{"compound": "Zn2BiNbN4", "space_group": "Pm", "method": "DFT-PBEsol", "harmonic average of the effective mass of holes over crystal directions [m0]": 0.657}
{"compound": "cubic double perovskite Ba2BiSbO6", "system": "under uniaxial strain of -1% in the [111] direction", "method": "DFT-PBE", "harmonic average of the effective mass of holes over crystal directions [m0]": 0.694, "strain energy [meV per atom]": 0.705, "uniaxial normal stress (compression negative) [GPa]": -1.292}
{"compound": "TaNbO5", "space_group": "Pm", "system": "under uniaxial strain of -0.75% in the [100] direction", "method": "GLLB-SC", "remark": "doubtful", "harmonic average of the effective mass of holes over crystal directions [m0]": 2.332}
{"compound": "K2SrH2Br2", "space_group": "P4/mmm", "system": "at the lattice parameters of K2CaH2Br2", "method": "PBE+D3", "harmonic average of the effective mass of holes over crystal directions [m0]": 1.027}
{"compound": "Cu4PbP10", "space_group": "R3m", "method": "DFT-r2SCAN", "harmonic average of the effective mass of holes over crystal directions [m0]": 0.391}
{"compound": "Cs3Sb", "space_group": "Fm-3m", "system": "at 2 GPa", "method": "DFT (LDA)", "harmonic average of the effective mass of holes over crystal directions [m0]": 0.487}
{"compound": "ordered PbHf0.5Ti0.5O3", "space_group": "Fm-3m", "system": "(001)-plane biaxial strain: -1%", "method": "DFT-r2SCAN", "harmonic average of the effective mass of holes over crystal directions [m0]": 0.461, "strain energy [meV per atom]": 3.320, "direction-averaged in-plane stress σ_ip (positive for tension) [GPa]": -3.897}
{"compound": "ordered Li0.5K0.5TaO3", "space_group": "R3", "method": "DFT-r2SCAN", "harmonic average of the effective mass of holes over crystal directions [m0]": 1.645}
{"compound": "ordered GaTe0.5Se0.5", "space_group": "P3m1", "system": "under an applied pressure of 2 GPa", "method": "PBE+D3(BJ)", "harmonic average of the effective mass of holes over crystal directions [m0]": 0.103}
{"compound": "TaO2F", "space_group": "P4/mmm", "method": "DFT-PBEsol", "remark": "doubtful", "harmonic average of the effective mass of holes over crystal directions [m0]": 1.671}
{"compound": "ordered BiIn0.5Ga0.5O3", "space_group": "P-6m2", "method": "DFT-PBEsol", "harmonic average of the effective mass of holes over crystal directions [m0]": 1.320}
{"compound": "InGaSSe", "space_group": "R3m", "system": "-1.5% uniaxial strain along [11-20]", "method": "DFT (LDA)", "harmonic average of the effective mass of holes over crystal directions [m0]": 0.243}